We ran PBEsol+D3 on Li4CaN2 (I4_1/amd, No. 141) and found that its cell volume per atom is 13 Å^3/atom.

When BaMg2AgGa (I4mm, No. 107) (on the lattice of BaMg2InGa) is calculated with r2SCAN meta-GGA, the bulk resistivity × MFP, c direction is 20.11 10⁻¹⁶ Ω m².

When Ru4NiPd3P4 (P-43m) is calculated with r2SCAN meta-GGA, the max. Γ phonon freq. (computed cell) is 418.4 cm-1 and the alloy formation enthalpy from the F-43m parent compounds RuPdP and RuNiP is 11.85 meV per atom.

When LaScNi2Al2 (P-3m1, No. 164) is calculated with SOGGA, the density of electronic states g(E) within roughly 0.2 eV on either side of the Fermi level is 0.783 states/eV per atom.